Simulation summary

Nb₄InAlC₂ in P6̄m2, #187; DFT-r2SCAN; phonon energy below which half of the resistivity at 77 K lies: 21 meV
LaPt4In in F-43m; PBEsol with spin–orbit coupling; phonon energy below which half of the resistivity at 77 K lies: 5.4 meV
Y₂AgIn in Fm3̄m, #225; DFT-r2SCAN; phonon energy below which half of the resistivity at 77 K lies: 5.6 meV
Hf2Ge in I4/mcm; DFT-r2SCAN; phonon energy below which half of the resistivity at 77 K lies: 13 meV
DyZn5 in P6/mmm; DFT-r2SCAN; phonon energy below which half of the resistivity at 77 K lies: 9.4 meV
rhombohedral trinickel diselenide; DFT-r2SCAN; phonon energy below which half of the resistivity at 77 K lies: 17 meV
LaPt in Cmcm, #63; DFT-r2SCAN; phonon energy below which half of the resistivity at 77 K lies: 8.2 meV
Zr3In in Pm-3m; DFT-r2SCAN; phonon energy below which half of the resistivity at 77 K lies: 14 meV
Zr₅CSb₃ in P6₃/mcm, #193; DFT-r2SCAN; phonon energy below which half of the resistivity at 77 K lies: 13 meV
Ca₄Pd₄Si₃ in C2/c, #15; DFT-PBEsol; phonon energy below which half of the resistivity at 77 K lies: 12 meV
ThCr2Si2-type YIr₂Si₂; DFT-r2SCAN; phonon energy below which half of the resistivity at 77 K lies: 16 meV
IrB (iridium monoboride) in Cmcm, #63; PBEsol with spin–orbit coupling; phonon energy below which half of the resistivity at 77 K lies: 10 meV